Computed values

monoclinic IrPt₇Ni₂ [Cm] by DFT (PBEsol) => volume 14.1 Å³ per atom
KNaAsH [P3m1] by PET-MAD-S 1.6 (machine-learned potential) => volume 24.2 Å³ per atom
Y3Pt2AgIn3 [P-62m] by r2SCAN+rVV10+SOC => volume 21.7 Å³ per atom
monoclinic Ba₂Cu₃AgO₄ [C2/m] by SevenNet-0 (machine-learned potential) => volume 17.7 Å³ per atom
rhombohedral V₃InO₆ [R3] by DFT (PBEsol) => volume 10.5 Å³ per atom
Sc3Hf2ZrIr6 [Cmmm] by HSE03 => volume 17.1 Å³ per atom
ScCuGe [P-62m] by PET-OMAD-S (machine-learned potential) => volume 15.7 Å³ per atom
rhombohedral KInSbH [R3m] by HSE06 hybrid DFT => volume 29.4 Å³ per atom